Calculated properties

According to PBEsol on HSE06 geometries, a carbon-for-oxygen substitution (C(O)) in alpha-alumina (spin-1/2 center with charge +3 and roughly C1 symmetry) has an integrated spin density summed over all Al sites of 0.11 electrons, an integrated spin density summed over all C sites of 0.57 electrons and an integrated spin density summed over all O sites of 0.32 electrons.